Simulation summary

compound & system & theory & remark & result \\
\hline
bare Mo(110) & reaction MoO2Cl2 → MoO2Cl* + Cl* at a full inhibitor layer of CF3C2H4SH (bound by CF3C2H4SH → C3H4SF3* + ½ H2; 5.9 per nm²), less one molecule per cell,, 1.54 nm² cell, gas at 10 Pa & transition-state theory on rev-vdW-DF2//r²SCAN+rVV10 & not checked against measurements; from a constrained structure, not a true saddle; the rate leaves out the wait in a deeper state, so may be far too fast; the reference layer relaxed to a lower form; the top may be a constrained point on the way into the layer; the top of the way in, as none of the reaction's own was located; with estimated vibrations & log10 of the net rate per site in s⁻¹ at 250 °C, ignoring competing reactions -6.0; log10 of the net rate per site in s⁻¹ at 400 °C, ignoring competing reactions -4.7; log10 of the net rate per site in s⁻¹ at 550 °C, ignoring competing reactions -3.9 \\
a-SiO2 with an OH site density of 4.1 sites/nm² & reaction C2H6ClSi* + H2 → C2H7ClSi + H* at a full inhibitor layer of dichlorodimethylsilane (bound by SiMe2Cl2 + H* → SiC2H6Cl* + HCl; 2.8 per nm²), cell footprint 1.45 nm², gas pressure set to 10 Pa & transition-state theory on r²SCAN+rVV10 & this method missed its lab check on layers' densities and losses; one patch of a glass that a learned potential made; the loss may only thin the layer; the slab has a lower form & log10 of the net rate per site in s⁻¹ at 150 °C, ignoring competing reactions -27.7; log10 of the net rate per site in s⁻¹ at 250 °C, ignoring competing reactions -22.0; log10 of the net rate per site in s⁻¹ at 350 °C, ignoring competing reactions -18.1; log10 of the net rate per site in s⁻¹ at 450 °C, ignoring competing reactions -15.3 \\
amorphous HfO2 with 6.7 OH per nm² & reaction O-H* + HfCl4 → O-HfCl3* + HCl at a full inhibitor layer of pinacolborane (bound by HBpin + H* → BC6H12O2* + H2; 3.3 per nm²), 1.19 nm² cell, gas at 10 Pa & transition-state theory on HSE06-D3(BJ)//r²SCAN+rVV10 & not checked against measurements; from a constrained structure, not a true saddle; includes a rearrangement of the surface; one patch of a glass that a learned potential made; other bonds change too; the separated products may be too high; the true top may be higher; with estimated vibrations & log10 of the net rate per site in s⁻¹ at 150 °C, ignoring competing reactions -18.3; log10 of the net rate per site in s⁻¹ at 250 °C, ignoring competing reactions -15.1; log10 of the net rate per site in s⁻¹ at 350 °C, ignoring competing reactions -12.8 \\
bare (100) face of TiN & reaction C2H5S* → C2H4 + S* + H* at a full inhibitor layer of ethanethiol (bound by EtSH → C2H5S* + ½ H2; 5.0 per nm²), slab cell with a surface area of 1.78 nm² & transition-state theory on optB88-vdW//r²SCAN+rVV10 & r2SCAN+rVV10 missed its lab check on layers' densities and losses; the loss may only thin the layer; with estimated vibrations & log10 of the net rate per site in s⁻¹ at 150 °C, ignoring competing reactions -13.1; log10 of the net rate per site in s⁻¹ at 250 °C, ignoring competing reactions -8.0; log10 of the net rate per site in s⁻¹ at 350 °C, ignoring competing reactions -4.6; log10 of the net rate per site in s⁻¹ at 450 °C, ignoring competing reactions -2.1 \\